{"formula": "LaScNi₂Si₂", "sg": "No. 164", "xc": "DFT-r2SCAN", "SC gap [meV]": 0.037, "London penetration depth λ_L [nm]": 61, "coherence length in the superconducting state [nm]": 2000, "Sommerfeld constant γ including the electron-phonon factor (1 + λ) [mJ/(K² mol of formula units)]": 8.0, "Fermi-level density of states g(E_F) summed over spin [per eV per atom]": 0.41, "ħω_p [eV]": 3.8}